DFT results

| crystal | case | theory | remark | Ru 3d5/2 binding energy (referenced to the Fermi level, calibrated to one measured line) [eV] | Ru 3d5/2 CLS relative to the substrate component [eV] |
|---|---|---|---|---|---|
| O-precovered Ru(0001) (0.25 ML, hcp sites, 2×2) | surface Ru atom (bonded to O and 9 Ru, and to Cl of the adsorbate; 1.1 Å below the adsorbate-free surface's top heavy atom; one of 2 alike) beside intact adsorbed MoCl5, coverage 0.99 × 10¹⁴ cm⁻² | PBEsol ΔSCF on r2SCAN+rVV10 geometries | its lab check passed, but had no case like this; at best metastable, as a reacted form is lower | 280.15 | 0.16 |